| Crystal | Space group | Case | Method | net spin moment [μB/atom] |
|---|---|---|---|---|
| La₂Co₃ | Cmce, no. 64 | - | r2SCAN meta-GGA | 0.48 |
| L10 FeNi | - | (110) surface, 5.2 Å film | DFT (PBEsol) | 1.72 |
| MnSb (manganese antimonide) | - | slab cut parallel to the (112̄0) plane, about 8 Å thick | DFT (PBEsol) | 1.59 |
| AgCrS₂ (silver chromium disulfide) | R3m, no. 160 | (112̄0) surface, 5.2 Å film | DFT-LDA | 0.75 |
| Fe₃Co₂Ni | P4/mmm, no. 123 | (110) surface, 6.1 Å film | DFT (PBE) | 2.13 |
| Fe3InC | Pm-3m | - | DFT (PBEsol) | 0.64 |
| CaCo₂As₂ | I4/mmm, no. 139 | (101) surface, 11.2 Å film | r2SCAN meta-GGA | 0.33 |
| Al₂MnCu | P4/mmm, no. 123 | (110) surface, 5.9 Å film | r2SCAN meta-GGA | 0.76 |
| Co₄GeSi₃ | Amm2, no. 38 | - | LAK | 0.33 |
| CrMnAs₂ | Pmc2₁, no. 26 | (010) surface, 12.2 Å film | DFT (PBEsol) | 0.93 |
| BaCo₂As₂ | I4/mmm, no. 139 | (101) surface, 3.7 Å film | WC | 0.38 |
| MnFe2Ni3 | P2/m | (001) surface, 6.1 Å film | DFT (PBEsol) | 1.76 |
| MnPdTe2 | P-3m1 | (10-10) surface, 3.6 Å film | DFT (PBEsol) | 0.99 |
| MnS₂ (manganese disulfide) | Pa3̄, no. 205 | - | DFT-LDA | 0.34 |
| inverse Heusler Mn₂CoAl | - | (110) surface, 4.0 Å film | SCAN | 2.26 |
| Co₂B (dicobalt boride) | - | slab cut parallel to the (101) plane, about 8 Å thick, with C for the outermost B | DFT (PBEsol) | 0.65 |
| MnFe₃Co₄B₄ | Amm2, no. 38 | - | DFT (PBE) | 0.83 |
| C14 ZrMn2 | P63/mmc | (10-10) surface, 4.2 Å film | r2SCAN+rVV10 | 1.68 |
| HfVS4 | P2/m | sheet, 1 layer | DFT-LDA | 0.16 |
| Co (cobalt) | Fm3̄m, no. 225 | (111) surface, 16.2 Å film | PW91 | 1.66 |
| RuCoSi₂ | P2₁, no. 4 | (100) surface, 13.8 Å film | DFT (PBE) | 0.08 |
| RuCoGeSi | - | (100) film, about 14 Å thick (on the ordered crystal's own axes), with Pd for the outermost Ge | DFT (PBE) | 0.28 |
| Zr₂Ti₂VN₅ | Imm2, no. 44 | (010) surface, 4.4 Å film | DFT (PBEsol) | 0.05 |
| ThCo₂As₂ | - | slab cut parallel to the (100) plane, about 8 Å thick (on the ordered crystal's own axes), with Ni for the outermost Co | DFT (PBEsol) | 0.03 |